Computed values

At the GGA-PBEsol level, Al4PAs2Sb [P-42m] shows a directional harmonic mean hole mass ⟨1/mh*⟩⁻¹ of 0.218 m0.
According to GGA-PBEsol, K6Au2Si5Ge3 [Pm] has a directional harmonic mean hole mass ⟨1/mh*⟩⁻¹ of 0.659 m0 and a mixing energy relative to K3AuGe4 and K3AuSi4 in the Pmmn structure of 4.512 meV atom⁻¹.
According to GGA-PBEsol, ordered Sn0.75Si0.25S2 [C2] has a directional harmonic mean hole mass ⟨1/mh*⟩⁻¹ of 0.806 m0.
According to PBE+D3(BJ), CdHgZnTe3 [P3m1] has a directional harmonic mean hole mass ⟨1/mh*⟩⁻¹ of 0.083 m0.
At the r²SCAN level, CaCO3 [Pnma] (remark: doubtful) shows a directional harmonic mean hole mass ⟨1/mh*⟩⁻¹ of 2.765 m0.
At the PBE+D3 level, InAlGa2O6 [R3] (remark: doubtful) shows a directional harmonic mean hole mass ⟨1/mh*⟩⁻¹ of 1.624 m0.
According to r²SCAN, Y2Sc3InN6 [Pm] has a directional harmonic mean hole mass ⟨1/mh*⟩⁻¹ of 0.417 m0 and a mixing energy relative to YSc2N3 and YIn2N3 in the Cmcm structure of 11.66 meV atom⁻¹.
According to r2SCAN+D3(BJ), zincblende CdS has a directional harmonic mean hole mass ⟨1/mh*⟩⁻¹ of 0.352 m0. As measured, CdS (wurtzite, P63mc) has a hole mass of 0.8 m_e.
At the LAK level, Al3P2As [Cm] shows a directional harmonic mean hole mass ⟨1/mh*⟩⁻¹ of 0.437 m0.
At the GGA-PBE level, SiGeCO6 [P2] (remark: doubtful) shows a directional harmonic mean hole mass ⟨1/mh*⟩⁻¹ of 1.738 m0.
At the GGA-PBEsol level, Ba2SrZr2Nb2O12 [R-3m] shows a directional harmonic mean hole mass ⟨1/mh*⟩⁻¹ of 1.358 m0.
At the GGA-PBE level, ScIn3O6 [R3] (remark: doubtful) shows a directional harmonic mean hole mass ⟨1/mh*⟩⁻¹ of 1.995 m0.
At the GGA-PBE level, Pt3ZnSO5 [Pm] (remark: doubtful) shows a directional harmonic mean hole mass ⟨1/mh*⟩⁻¹ of 0.674 m0.
According to rev-vdW-DF2, CsRbCd2Br6 [Fm-3m] (remark: doubtful) has a directional harmonic mean hole mass ⟨1/mh*⟩⁻¹ of 1.182 m0.
At the SCAN level, ScInAlGaO6 [Cm] (remark: doubtful) shows a directional harmonic mean hole mass ⟨1/mh*⟩⁻¹ of 2.977 m0.
According to GGA-PBE, Mg2GeSiN4 [P21] has a directional harmonic mean hole mass ⟨1/mh*⟩⁻¹ of 1.637 m0.
At the GGA-PBEsol level, Sn4P4IBr3 [P1] (remark: doubtful) shows a directional harmonic mean hole mass ⟨1/mh*⟩⁻¹ of 0.357 m0.
At the GGA-PBE level, CdAlGaS4 [C2] (remark: doubtful) shows a directional harmonic mean hole mass ⟨1/mh*⟩⁻¹ of 0.683 m0.
According to PW91, MgZn2S2Se [P3m1] has a directional harmonic mean hole mass ⟨1/mh*⟩⁻¹ of 0.503 m0.
At the DFT-LDA level, a 2D sheet of SnPtS2Se2 [P2/m] (2-layer slab) shows a directional harmonic mean hole mass ⟨1/mh*⟩⁻¹ of 0.563 m0.
At the GGA-PBE level, Li4Zn4AsP3 [P-43m] shows a directional harmonic mean hole mass ⟨1/mh*⟩⁻¹ of 0.195 m0, a modulus of rigidity (Hill average) of 48.06 GPa, a Young's modulus (Voigt–Reuss–Hill average) of 114.3 GPa, an ω_max(Γ) of the simulation cell of 387.0 cm⁻¹, a mixing energy relative to LiZnP and LiZnAs in the F-43m structure of 4.035 meV atom⁻¹ and a Poisson's ratio (Voigt–Reuss–Hill average) of 0.189.
At the GGA-PBE level, a 2D sheet of MoW2S6 [Cm] (2-layer slab) shows a directional harmonic mean hole mass ⟨1/mh*⟩⁻¹ of 1.101 m0.
According to PBE+D3(BJ), NaBiAsBr [R3m] has a directional harmonic mean hole mass ⟨1/mh*⟩⁻¹ of 0.434 m0.
According to GGA-PBE, MgGeO3 [C2/m] (remark: doubtful) has a directional harmonic mean hole mass ⟨1/mh*⟩⁻¹ of 3.362 m0.